Simulation summary

formula, functional, remark, dissociation energy at 0 K [eV]
cleavage of the MoBr(CO)3–CO bond in gas-phase MoBr(CO)4, r²SCAN-D4//ωB97X-D3(BJ), not checked against measurements, 1.21
cleavage of the RhF(CO)2–CO bond in gas-phase RhF(CO)3, r²SCAN-D4//ωB97X-D3(BJ), not checked against measurements, 1.33
gas-phase dissociation PtMe3(OH) → PtMe2(OH) + CH3, CCSD(T)//ωB97X-D3(BJ), not checked against measurements, 2.21
SrH2 → SrH + H (gas phase), r²SCAN-D4//ωB97X-D3(BJ), not checked against measurements, 2.35
TeO2Cl2 → TeOCl2 + O (gas phase), PBE0-D3(BJ)//ωB97X-D3(BJ), not checked against measurements, 1.89
the gas-phase dissociation IrH3 → IrH2 + H, CCSD(T)//ωB97X-D3(BJ), not checked against measurements, 3.22
cleavage of the WOF4–AsH3 bond in gas-phase WOF4(AsH3), r²SCAN-D4//ωB97X-D3(BJ), not checked against measurements, 0.33
cleavage of the SiCl3–SH bond in gas-phase SiCl3(SH), PBE0-D3(BJ)//ωB97X-D3(BJ), not checked against measurements, 3.71
gas-phase dissociation RuMe(CO)2 → RuMe(CO) + CO, B2GP-PLYP-D3(BJ)//ωB97X-D3(BJ), not checked against measurements, 1.74
MoF3 → MoF2 + F (gas phase), B2GP-PLYP-D3(BJ)//ωB97X-D3(BJ), not checked against measurements, 5.43
the gas-phase dissociation InBr3(CO) → InBr2(CO) + Br, B2GP-PLYP-D3(BJ)//ωB97X-D3(BJ), not checked against measurements, 3.26
bond scission in a free Ir(PH3) molecule yielding Ir and PH3, r²SCAN-D4//ωB97X-D3(BJ), "not checked against measurements; includes a large, rough spin-orbit shift", 2.28
gas-phase dissociation MoCpMe2 → MoMe2 + Cp, ωB97M-V//ωB97X-D3(BJ), not checked against measurements; a ground state's spin is unsure, 3.34
WO2H → W(O)H + O (gas phase), r²SCAN-D4//ωB97X-D3(BJ), not checked against measurements, 7.57
the gas-phase dissociation InH2Br → InH2 + Br, r²SCAN-D4//ωB97X-D3(BJ), not checked against measurements, 3.67
cleavage of the GaF2–NH2 bond in gas-phase GaF2(NH2), r²SCAN-D4//ωB97X-D3(BJ), not checked against measurements, 3.48